## SrAl₂Se₄O₁₂ (P1̄)
r²SCAN results
average atomic basin volume of strontium from Bader analysis: 17.7 Å³
average atomic basin volume of aluminum from Bader analysis: 3.2 Å³
average atomic basin volume of selenium from Bader analysis: 14.4 Å³
average atomic basin volume of oxygen from Bader analysis: 14.2 Å³

## BeIBr (Ima2)
r²SCAN+rVV10 results
average volume per atom: 30.9 Å3/atom